Calculated properties

tetragonal SrCu4As2 (space group P42/mnm), substitutional Ag on the Cu site, 1 in every 16 substituted / r2SCAN+D3(BJ) / electronic density of states near the Fermi level (within about 0.4 eV): 0.216 states/eV per atom
Rb3RhF6 (space group P-1), neutral Rb interstitial, 30-atom cell / HSE06 hybrid DFT / calculated maximum bandgap in the neighbourhood of the Fermi energy: 2.974 eV / calculated HOMO-LUMO energy gap ΔEHL: 2.974 eV / M_tot per cell: 1 Bohr magnetons / largest local magnetic moment (spin contribution): 0.861 Bohr magnetons
rhombohedral Ta4W3 (space group R-3m), substitutional Zr on the Ta site (next to 4 Ta and 4 W), 1 in every 16 substituted / SevenNet-0 (machine-learned potential) / substitution energy E_sub: 0.68 eV
Sc9ZrIn2 (space group P4/mmm), Hf substituting for Sc (site 1 of 4), 1 in 18 / PBEsol+SOC / electronic density of states near the Fermi level (within about 0.4 eV): 1.348 states/eV per atom
rhombohedral Sc2Fe3Ir (space group R-3m) / r2SCAN meta-GGA / electronic density of states near the Fermi level (within about 0.4 eV): 0.487 states/eV per atom / spin polarisation in the vicinity of the Fermi level: -16.28 % / largest local magnetic moment (spin contribution): 2.746 Bohr magnetons
In5P2As3 (space group C2) / r2SCAN meta-GGA / formation energy from the elements: -0.38 eV atom⁻¹
orthorhombic InAlBP3 (space group Pmn21) / PET-OMat-S (machine-learned potential) / bulk modulus: 86 GPa
monoclinic Co3Si3Ge (space group Cm) / r2SCAN meta-GGA / mean bond length at the Ge site for 5-fold coordination: 2.422 Å / mean bond length at the Si site for 5-fold coordination: 2.339 Å
tetragonal LaPdZnGa2(100) surface (space group I-4m2), 4.3-Å-thick slab / r2SCAN+SOC (remark: doubtful: it includes the strain energy of another functional's geometry) / surface formation energy: 1.21 J m-2
β-HfMo2O8, substitutional S on the O site (3-fold site), 1 in every 32 substituted / HISS / calculated maximum bandgap in the neighbourhood of the Fermi energy: 3.335 eV / calculated HOMO-LUMO energy gap ΔEHL: 3.335 eV
orthorhombic Fe3O4 (space group Amm2), substitutional Zr on the Fe site (site 1 of 2), 1 in every 18 substituted / vdW-DF2 / electronic density of states near the Fermi level (within about 0.4 eV): 0.672 states/eV per atom / spin polarisation in the vicinity of the Fermi level: -16.75 % / M_tot per cell: 5.074 Bohr magnetons / largest local magnetic moment (spin contribution): 3.574 Bohr magnetons
hexagonal Ba3In3Ga2 (space group P63/mmc) / r2SCAN+SOC / electronic density of states near the Fermi level (within about 0.4 eV): 0.476 states/eV per atom